Computed values

PBE0-D3(BJ)/SMD//B3LYP-D4 with no outer waters gives the conversion of singlet distorted octahedral [TiF$_{3}$(OH)(H$_{2}$O)$_{2}$] to singlet trigonal bipyramidal [TiF$_{3}$(OH)(H$_{2}$O)] in aqueous solution (balanced by liquid water) (remark: not checked against measurements) a standard Gibbs energy change at 25 °C of 8.1 kJ/mol.
LC-ωPBE-D3(BJ)/SMD//B3LYP-D4 with no outer waters gives the aqueous conversion of [ZrF4(H2O)4] (dodecahedral, singlet) to [ZrF4(H2O)3] (capped octahedral, singlet) (balanced by liquid water) (remark: not checked against measurements) a standard Gibbs energy change at 25 °C of -7.3 kJ/mol.
r²SCAN-D4/SMD//B3LYP-D4 with no outer waters predicts that the aqueous conversion of [RuF3(OH)(H2O)2]⁻ (octahedral, doublet) to [RuF3(OH)]⁻ (square planar, quartet) (balanced by liquid water) (remark: not checked against measurements) has a standard Gibbs energy change at 25 °C of -24.1 kJ/mol.
r²SCAN-D4/SMD//B3LYP-D4 with no outer waters predicts that the aqueous conversion of [AlCl2(OH)(H2O)3] (octahedral, singlet) to [AlCl2(OH)(H2O)] (tetrahedral, singlet) (balanced by liquid water) (remark: not checked against measurements) has a standard Gibbs energy change at 25 °C of -1.8 kJ/mol.
PBE0-D3(BJ)/SMD//B3LYP-D4 with no outer waters predicts that the aqueous conversion of [TeCl(OH)3(H2O)2] (distorted octahedral, singlet) to [TeCl(OH)3] (seesaw, singlet) (balanced by liquid water) (remark: not checked against measurements) has a standard Gibbs energy change at 25 °C of -18.3 kJ/mol.
LC-ωPBE-D3(BJ)/SMD//B3LYP-D4 with no outer waters predicts that the aqueous conversion of [Hf(SO4)2(H2O)4] (dodecahedral, singlet, ligand bound by 4 sulfuryl O) to [Hf(SO4)2(H2O)5] (square antiprismatic, singlet, ligand bound by 3 sulfuryl O) (balanced by liquid water; ligand, in any protonation state: sulfate) (remark: not checked against measurements) has a standard Gibbs energy change at 25 °C of 16.2 kJ/mol.
ωB97M-V/SMD//B3LYP-D4 with 12 explicit outer waters and a learned potential's vibrations predicts that the aqueous conversion of [SiF(OH)3] (tetrahedral, singlet) to [SiF(OH)3(H2O)] (trigonal bipyramidal, singlet) (balanced by liquid water) (remark: not checked against measurements; unsure by about 10 kJ/mol) has a standard Gibbs energy change at 25 °C of 19.0 kJ/mol.
LC-ωPBE-D3(BJ)/SMD//B3LYP-D4 with no outer waters gives the aqueous conversion of [Cd(H2O)7]²⁺ (capped trigonal prismatic, singlet) to [Cd(H2O)5]²⁺ (trigonal bipyramidal, singlet) (balanced by liquid water) (remark: not checked against measurements) a standard Gibbs energy change at 25 °C of -0.6 kJ/mol.